compound, space group, theory, result
germanium ditelluride, P-3m1, DFT-r2SCAN, ratio of the second-greatest to the greatest of the three principal plasma energies 0.87; share of sunlight that a flat surface absorbs 17 %; transmittance of daylight through a film 10 nm thick 32 %; plasmonic quality −ε1/ε2 at 633 nm 3.45; reflectance at 633 nm 89 %; contrast of the reflectance between polarisations at 633 nm 6 points
Zr3S4, Cmmm, DFT-r2SCAN, ratio of the second-greatest to the greatest of the three principal plasma energies 0.81; share of sunlight that a flat surface absorbs 37 %; transmittance of daylight through a film 10 nm thick 65 %; plasmonic quality −ε1/ε2 at 633 nm 1.44; reflectance at 633 nm 69 %; contrast of the reflectance between polarisations at 633 nm 5 points
Ga8Se, I4/mmm, DFT-r2SCAN, ratio of the second-greatest to the greatest of the three principal plasma energies 0.92; share of sunlight that a flat surface absorbs 13 %; transmittance of daylight through a film 200 nm thick 0.00 %; plasmonic quality −ε1/ε2 at 555 nm 2.35; reflectance at 555 nm 89 %; contrast of the reflectance between polarisations at 555 nm 0 points
Ti4NiC2, Cmcm, DFT-r2SCAN, ratio of the second-greatest to the greatest of the three principal plasma energies 0.51; share of sunlight that a flat surface absorbs 46 %; transmittance of daylight through a film 10 nm thick 29 %; plasmonic quality −ε1/ε2 at 633 nm 0.00; reflectance at 633 nm 45 %; contrast of the reflectance between polarisations at 633 nm 1 points
SrNi4Sn2, I4/mcm, r2SCAN+rVV10, ratio of the second-greatest to the greatest of the three principal plasma energies 0.79; share of sunlight that a flat surface absorbs 45 %; transmittance of daylight through a film 200 nm thick 0.00 %; plasmonic quality −ε1/ε2 at 555 nm 0.00; reflectance at 555 nm 40 %; contrast of the reflectance between polarisations at 555 nm 6 points
Mn5GeB2, I4/mcm, DFT-r2SCAN, ratio of the second-greatest to the greatest of the three principal plasma energies 0.90; share of sunlight that a flat surface absorbs 45 %; transmittance of daylight through a film 10 nm thick 23 %; plasmonic quality −ε1/ε2 at 633 nm 0.00; reflectance at 633 nm 55 %; contrast of the reflectance between polarisations at 633 nm 4 points
Zr3CoSi3, C2/m, DFT-r2SCAN, ratio of the second-greatest to the greatest of the three principal plasma energies 0.98; share of sunlight that a flat surface absorbs 47 %; transmittance of daylight through a film 10 nm thick 25.9 %; plasmonic quality −ε1/ε2 at 555 nm 0.00; reflectance at 555 nm 48 %; contrast of the reflectance between polarisations at 555 nm 4 points
Ti4CoAg, P4/mmm, DFT-r2SCAN, ratio of the second-greatest to the greatest of the three principal plasma energies 1; share of sunlight that a flat surface absorbs 40 %; transmittance of daylight through a film 200 nm thick 0.00 %; plasmonic quality −ε1/ε2 at 555 nm 0.08; reflectance at 555 nm 59 %; contrast of the reflectance between polarisations at 555 nm 3 points
Hf3Si2, P4/mbm, r2SCAN+rVV10, ratio of the second-greatest to the greatest of the three principal plasma energies 0.81; share of sunlight that a flat surface absorbs 48 %; transmittance of daylight through a film 10 nm thick 26 %; plasmonic quality −ε1/ε2 at 633 nm 0.00; reflectance at 633 nm 49 %; contrast of the reflectance between polarisations at 633 nm 0 points
Pt5Ag7, Pm, r2SCAN+D4, ratio of the second-greatest to the greatest of the three principal plasma energies 0.76; share of sunlight that a flat surface absorbs 32 %
TaNb4C4, I4/m, r2SCAN+rVV10, ratio of the second-greatest to the greatest of the three principal plasma energies 0.89; share of sunlight that a flat surface absorbs 42 %; transmittance of daylight through a film 10 nm thick 21 %; plasmonic quality −ε1/ε2 at 633 nm 0.00; reflectance at 633 nm 57 %; contrast of the reflectance between polarisations at 633 nm 2 points
Hf3ZrN, Cm, r2SCAN+rVV10, ratio of the second-greatest to the greatest of the three principal plasma energies 0.62; share of sunlight that a flat surface absorbs 45 %; transmittance of daylight through a film 10 nm thick 22 %; plasmonic quality −ε1/ε2 at 1550 nm 0.00; reflectance at 1550 nm 60 %; contrast of the reflectance between polarisations at 1550 nm 13 points